Calculated properties

crystal & symmetry & system & theory & remark & result \\
\hline
Zn3CdIn2P2N8 & P1, #1 & - & DFT (r2SCAN) & - & density 6.177 g/cm³; mean distance to the nearest neighbour 1.820 Å; lattice constant a 5.296 Å; lattice constant b 5.627 Å; lattice constant c 6.425 Å; mean distance from Zn to its 4 nearest neighbours 2.044 Å \\
AlZr2Au3 & P4/mmm, #123 & cell parameters taken from MgZr2Au3 & hybrid DFT (HSE06) & - & density of states within about 0.2 eV of the Fermi level 0.573 states/eV per atom \\
ScZrP & P4/nmm, #129 & - & DFT (r2SCAN) & - & resistivity times mean free path, ρλ (along c) 27.16 10⁻¹⁶ Ω m² \\
InSnSb & P3m1, #156 & -0.75% uniaxial strain parallel to [0001] & DFT (PBEsol) & without LO-TO splitting & highest zone-center phonon frequency 121 cm⁻¹ \\
Hg5SSeTe3 & R3m, #160 & -1% uniaxial strain parallel to [0001] & Stillinger-Weber (force field) & without LO-TO splitting & highest zone-center phonon frequency 319 cm⁻¹ \\
PbB2S3F2 & P31m, #157 & - & rVV10 & - & formation energy -1.33 eV per atom \\
Ba6ZrSe5S3 & Fmm2 & - & rVV10 & doubtful: it includes the strain energy of another functional's geometry & energy of mixing from Ba6ZrS8 and Ba6ZrSe8 in the Fm-3m structure 11.06 meV/atom \\
LaPdZn2 & R3m, #160 & - & AM05 & - & density of states within about 0.2 eV of the Fermi level 0.646 states/eV per atom; mean Fermi velocity 4.620 10⁵ m/s \\
HfZrO4 & I-4m2 & - & hybrid DFT (HSE06) & - & computed band gap 5.48 eV \\
TiSnGe2O8 & Imm2, #44 & - & DFT (r2SCAN) & - & computed band gap 2.18 eV \\
TaW3 & Immm, #71 & - & OFR2 & - & density of states within about 0.2 eV of the Fermi level 0.368 states/eV per atom; mean Fermi velocity 7.749 10⁵ m/s \\
HfZr2Cu & P4/mmm, #123 & - & DFT (PBEsol) & - & volume 19.3 Å³ per atom \\
Ba6Sr2MgCa3 & Imm2, #44 & ε = +1.5% along [100], all other strain components zero & DFT (PBEsol) & without LO-TO splitting & highest zone-center phonon frequency 130 cm⁻¹ \\
Mo2Pb3Sb & Fmm2 & on the lattice of Mo2Sn3Sb & DFT (r2SCAN) & without LO-TO splitting & highest zone-center phonon frequency 223 cm⁻¹ \\
InGaAl2P4 & Amm2, #38 & +1% (001) biaxial strain, out-of-plane dimension fixed & DFT (r2SCAN) & - & mean distance to the nearest neighbour 2.400 Å; shortest distance from Al to its first shell of neighbours 2.358 Å; longest distance from Al to its first shell of neighbours 2.430 Å \\
Ti2PtNiGe2 & R3m, #160 & - & DFT (r2SCAN) & - & lowest optical phonon at the zone centre (negative if imaginary) 111.4 cm⁻¹; mean electronic relative permittivity 19.17; long-wavelength refractive index (mean over directions) 4.379 \\
GaWCN & P3m1, #156 & cell parameters taken from AlWCN & DFT (r2SCAN) & - & resistivity times mean free path, ρλ (in the basal plane) 20.89 10⁻¹⁶ Ω m²; resistivity times mean free path, ρλ (along c) 23.43 10⁻¹⁶ Ω m² \\
CoIrNi2Cu8 & I4/mmm, #139 & - & DFT (PBEsol) & - & volume 11.3 Å³ per atom \\
Nb2Zr4B3C & C2, #5 & - & r2SCAN+SOC & - & volume 15.7 Å³ per atom \\
NaInTe2 & I4/mcm, #140 & - & hybrid DFT (HSE06) & - & computed smallest direct gap 1.493 eV \\
Sc6O & P-31m, #162 & at p = 1 GPa & DFT (r2SCAN) & - & lattice constant a 5.678 Å; lattice constant c 5.191 Å; density 3.274 g/cm³; mean distance to the nearest neighbour 2.234 Å; shortest distance from Sc to its first shell of neighbours 2.234 Å; longest distance from Sc to its first shell of neighbours 2.234 Å \\
W2HfSi2C5 & P3m1, #156 & cell parameters taken from W2TiSi2C5 & DFT (r2SCAN) & - & density of states within about 0.2 eV of the Fermi level 0.474 states/eV per atom \\
Lu2WMo & P4mm, #99 & cell parameters taken from Sc2WMo & DFT (PBEsol) & - & density of states within about 0.2 eV of the Fermi level 0.742 states/eV per atom; mean Fermi velocity 3.939 10⁵ m/s; Drude plasma energy (mean over directions) 4.437 eV; Drude plasma energy (in the basal plane) 4.725 eV; Drude plasma energy (along c) 3.796 eV; resistivity times mean free path, ρλ (mean over directions) 11.82 10⁻¹⁶ Ω m² \\
Pd2AuCu & P4/mmm, #123 & - & DFT (PBEsol) & - & bulk modulus 189 GPa \\